Simulation summary

InGaTe5 (I-4, No. 82) | PBEsol (remark: doubtful) | me*: 0.17 m_0
Mg2CdZnS4 (Pm) | PBEsol | me*: 0.21 m_0
BaSO3 (Pnma, No. 62) | PBEsol | me*: 0.98 m_0
Mo2S3Se (P2_1/m, No. 11) | r2SCAN+rVV10 (remark: doubtful) | me*: 0.63 m_0
rhombohedral Sb2Se3 (R-3m), sheet, 1 layer | PBE+D3(BJ) | me*: 0.12 m_0
Sb2SeTe2 (Pm, No. 6), nanosheet, 2 layers | PBE+D3(BJ) | me*: 0.10 m_0
GeSb2Se4 (R3m, No. 160) | r2SCAN+rVV10 | me*: 0.17 m_0
Bi4Se3SCl4 (Pm) | PBE+D3(BJ) | me*: 0.34 m_0
HfZrGeSiO8 (I-4) | PBE | me*: 1.64 m_0
CdZnCl2Br2 (Cm, No. 8) | SCAN | me*: 0.33 m_0
TiCl4 (C2/c) | LDA | me*: 3.45 m_0
AlInGa2S6 (R3, No. 146) | PW91 | me*: 0.09 m_0
Na2MgSeS (I2_12_12_1, No. 24) | LDA | me*: 0.25 m_0
Al6As2PSb3 (Cm, No. 8) | PW91 | me*: 0.12 m_0
Ge3C5 (P-43m, No. 215) | GFN1-xTB (tight binding) | me*: 0.77 m_0
Cd5STe4 (Cm, No. 8) | PBE | me*: 0.06 m_0